According to HSE, Mg4ZnS4Se (P1) has a calculated density of 2.701 g/cm3, a mean nearest-neighbour distance of 2.416 angstrom, a lattice parameter a of 5.671 angstrom, a b-axis lattice constant of 6.925 angstrom, a c of 6.940 angstrom and a mean bond length between the Mg site and its 4 nearest neighbours of 2.470 angstrom.

According to r²SCAN, MoCu (R-3m) has a calculated density of 9.552 g/cm3, a mean nearest-neighbour distance of 2.653 angstrom, a lattice parameter a of 2.653 angstrom, a c of 13.65 angstrom and a closest interatomic contact involving molybdenum of 2.653 angstrom.

According to r²SCAN+rVV10, monoclinic TaMnSe5 (P2_1/m) (ferromagnetic order) has a lattice parameter a of 9.151 angstrom, a b-axis lattice constant of 3.542 angstrom, a c of 10.48 angstrom, a calculated density of 6.819 g/cm3, a mean nearest-neighbour distance of 2.513 angstrom and a β (conventional cell) of 115.3 °.

At the SCAN level, V6GaPt (Pm-3) shows a N(E) within ~0.2 eV of EF of 1.128 states/eV per atom.